Computed values

With r2SCAN meta-GGA, we obtain for Mn substituting for Ti at the (113) twin boundary in C54 TiSi2 (1.4 solute atoms per nm², with a the shortest axis and c the longest) (remark: not checked against measurements) an E_seg (best site, relative to the matching site in bulk TiSi2, negative if bound) of -0.98 eV.